First-principles data

SiO2 on Si(001) (model 2), Si atom (bonded to 1 O at 1.71 Å and 3 Si at 2.33 to 2.41 Å; 4.4 Å from the defect's centre; 2.7 Å into the Si from the interface) at a regular Si-Si bond with added H (charge +1; 1.9 Å into the Si from the interface) in a stack / HSE06 ΔSCF (remark: atoms' shifts narrowly missed their lab check; one small model of the interface; the frozen core made Si's shifts 12% too large in test molecules) / core-level Si 2p binding-energy shift (relative to the same atom without the defect) 0.34 eV